{"formula": "ScHf2N", "sg": "Cmmm", "case": "on the lattice of ScTi2N", "xc": "DFT (r2SCAN)", "electron-phonon coupling constant λ": 0.519, "electrons' mean free path at 300 K [nm]": 4.861}
{"formula": "Na2ScInCl6", "sg": "R3, No. 146", "case": "in the Na2ScInBr6 lattice", "xc": "B3PW91", "calculated band gap [eV]": 4.79}
{"formula": "GaB2P3", "sg": "P3m1", "xc": "RPA@r2SCAN", "energy of formation [eV per atom]": -0.28}
{"formula": "VSTe", "sg": "R-3m, No. 166", "xc": "vdW-DF-cx", "remark": "doubtful: it includes the strain energy of another functional's geometry", "energy of formation [eV per atom]": -0.75}
{"formula": "SrCaMo2O8", "sg": "I-4, No. 82", "xc": "DFT (r2SCAN)", "volume [Å³ per atom]": 13.8}
{"formula": "GaAlBiSb", "sg": "Cc, No. 9", "case": "+4.5% [001]/[010] shear strain", "xc": "PET-OMat-S (machine-learned potential)", "energy relative to the unstrained cell [meV/atom]": 5.170, "shear stress [GPa]": 1.175}
{"formula": "OsN2", "sg": "Pnnm", "xc": "SevenNet-l3i5 (machine-learned potential)", "lowest optical phonon at the zone centre (negative if imaginary) [cm⁻¹]": 95.30}
{"formula": "Cu4Zr2Se5S", "sg": "Cm, No. 8", "xc": "DFT-PBEsol", "volume [Å³ per atom]": 19.7}
{"formula": "BaY2O4 (barium yttrium oxide)", "sg": "Fd-3m, No. 227", "xc": "hybrid DFT (HSE06)", "remark": "without LO-TO splitting", "top optical phonon [cm⁻¹]": 570}
{"formula": "Ag2CdGeS4", "sg": "I-4, No. 82", "xc": "PET-MAD-S 1.6 (machine-learned potential)", "mean lattice thermal conductivity at 300 K [W/(m K)]": 0.585, "lattice thermal conductivity across the c axis at 300 K [W/(m K)]": 0.597, "lattice thermal conductivity along the c axis at 300 K [W/(m K)]": 0.561, "mean lattice thermal conductivity at 300 K with a single isotope of each element [W/(m K)]": 0.588}
{"formula": "Sc2GaAl2N5", "sg": "R3m", "xc": "DFT (r2SCAN)", "remark": "without LO-TO splitting", "top optical phonon [cm⁻¹]": 755}
{"formula": "Pt2NiGa", "sg": "P4/mmm, No. 123", "case": "+6.75% [001]/[100] shear strain", "xc": "PBEsol+SOC", "net moment [μB per atom]": 0.01}
{"formula": "BaY3", "sg": "P4/mmm, No. 123", "xc": "BEEF-vdW", "density of states within about 0.2 eV of the Fermi level [states/eV per atom]": 1.815, "mean Fermi velocity [10⁵ m/s]": 2.374}
{"formula": "RbO3 (rubidium ozonide)", "sg": "P21, No. 4", "xc": "DFT-PBEsol", "energy of formation [eV per atom]": -0.63}
{"formula": "Mg3Hg2Te5", "sg": "R3m", "xc": "hybrid DFT (HSE06)", "calculated smallest direct gap [eV]": 1.183}
{"formula": "Cu3Al", "sg": "P4/mmm, No. 123", "xc": "EAM (force field)", "volume [Å³ per atom]": 13.3}
{"formula": "In3GaP3As", "sg": "Cm, No. 8", "case": "+2.4% equibiaxial strain in (001), other strain components zero", "xc": "DFT (r2SCAN)", "energy relative to the unstrained cell [meV/atom]": 13.64, "mean in-plane stress, positive in tension [GPa]": 3.462}
{"formula": "Rh5Co", "sg": "P4/mmm", "case": "at 6 GPa", "xc": "DFT (LDA)", "density of states within about 0.4 eV of the Fermi level [states/eV per atom]": 1.387, "largest spin moment on one atom [μB]": 1.169}
{"formula": "Ga3AlN2Sb2", "sg": "Cmm2, No. 35", "xc": "DFT (r2SCAN)", "volume [Å³ per atom]": 18.6}
{"formula": "ZrPdGeSi", "sg": "Pmn21, No. 31", "case": "in the ZrNiGeSi lattice", "xc": "r2SCAN+SOC", "calculated band gap [eV]": 0.00}
{"formula": "Ti2YS", "sg": "R3m, No. 160", "case": "in the Ti2InS lattice", "xc": "hybrid DFT (HSE06)", "density of states within about 0.2 eV of the Fermi level [states/eV per atom]": 0.607, "mean Fermi velocity [10⁵ m/s]": 3.318}
{"formula": "CoCuAl", "sg": "I4mm, No. 107", "case": "-2.4% strain applied along the [110] axis", "xc": "DFT-PBEsol", "volume [Å³ per atom]": 11.4}
{"formula": "BaCa3S4", "sg": "Cmmm", "case": "+1.5% shear strain between [001] and [100]", "xc": "DFT (r2SCAN)", "energy relative to the unstrained cell [meV/atom]": 0.889, "shear stress [GPa]": 0.741}
{"formula": "CaHgF4", "sg": "P4/mmm, No. 123", "xc": "r2SCAN+D3(BJ)", "remark": "doubtful", "hole mass (harmonic mean over directions) [m_e]": 4.941}